Task: estimate the vdW-DF-cx result for Ta$_{2}$CN (No. 12).
Answer: theoretical bandgap 0.00 eV